Sr-Mg-Ga compound SrMgGa3 (space group I-4m2) by DFT-r2SCAN → unsigned quadrupole coupling constant (QCC) of Mg 6.77 MHz, highest zero-field quadrupole resonance frequency of the Mg nuclei 2.03 MHz
Ni(N2H5)2(SO4)2 (space group P-1) by r2SCAN+U+rVV10 → total magnetic moment per atom 0.00 μB per atom